formula & symmetry & case & functional & remark & result & experimental value \\
\hline
CsCl-type potassium chloride & - & - & HSE06 & - & calculated smallest direct gap 6.76 eV & KCl (Fm-3m): band gap 8.4 eV (direct) \\
brownmillerite-type Ca$_{2}$MnGaO$_{5}$ & #46 & - & r2SCAN+U+rVV10 & - & mass density 4.33 g/cc; E$_{hull}$ (compound itself excluded from the hull) -8 meV atom⁻¹; density of states at the Fermi level 0.06 per eV per atom & - \\
MgNi11 & P4/mmm & - & r²SCAN & - & mass density 8.49 g/cc; E$_{hull}$ (compound itself excluded from the hull) 36 meV atom⁻¹; E$_{coh}$ per atom 4.41 eV/atom; density of states at the Fermi level 0.97 per eV per atom & - \\
Bi$_{2}$VO$_{5}$ & #36 & - & r2SCAN+U+rVV10 & the magnetic order is undecided & total magnetic moment per atom 0.12 Bohr magnetons per atom & - \\
Cs$_{2}$MgH$_{4}$ & #139 & - & r2SCANh & - & calculated smallest direct gap 4.34 eV; mass density 3.57 g/cc; E$_{hull}$ (compound itself excluded from the hull) 7 meV atom⁻¹ & - \\
MnFeSn$_{4}$ & #97 & - & r²SCAN & - & total magnetic moment per atom 0.00 Bohr magnetons per atom & - \\
Na$_{5}$(CN)(CN$_{2}$)$_{2}$ & #107 & - & r²SCAN & - & average volume per atom 13.2 Å³/atom & - \\
Mg$_{2}$RhSe$_{4}$ & #74 & - & r²SCAN & - & total magnetic moment per atom 0.00 Bohr magnetons per atom & - \\
Tl$_{2}$RuBr$_{6}$ & #12 & - & r²SCAN & - & ΔH$_{f}$ -0.70 eV/atom & - \\
RbPd$_{3}$O$_{6}$ & #8 & - & HSE06+D3 & - & calculated smallest direct gap 2.08 eV; mass density 5.29 g/cc; E$_{hull}$ (compound itself excluded from the hull) 68 meV atom⁻¹ & - \\
D024 TiPt$_{3}$ & #194 & - & PBE & - & ΔH$_{f}$ -0.86 eV/atom & - \\
Sr$_{4}$Bi$_{2}$O & #139 & no spin & r²SCAN & - & calculated band-gap energy 1.27 eV & - \\